Computed values

We ran N12 on YScN2 in Pmmn and found that its shear modulus (Hill average) is 137.3 GPa, its Young's modulus (Hill average) is 331.4 GPa, its Poisson's ratio (Hill average) is 0.207, its longitudinal speed of sound in a polycrystal is 8.344 km/s, its transverse speed of sound in a polycrystal is 5.073 km/s and its elastic Debye temperature is 717.2 K.
When HfInLiPd in F-43m is calculated with r²SCAN, the formation energy is -0.59 eV per atom.